[r2SCAN] Y3Se2S [Immm, #71]: compression modulus = 87 GPa
[r2SCAN] Na2CoSe2 [Ibam]: average Bader volume of Na = 10.1 Å³, average Bader volume of Co = 13.5 Å³, average Bader volume of Se = 40.4 Å³
[r2SCAN+U+rVV10] FeSbO2Br [P21]: volume = 17.1 Å^3/atom
[r2SCAN] BiGa2S4 [P4/nnc, #126]: rigidity modulus = 19.9 GPa, modulus of elasticity in tension = 47.1 GPa, Poisson ratio (ν) = 0.18, density = 4.53 g/cc, inverse volume compressibility = 23.3 GPa, universal anisotropy index A^U = 1.1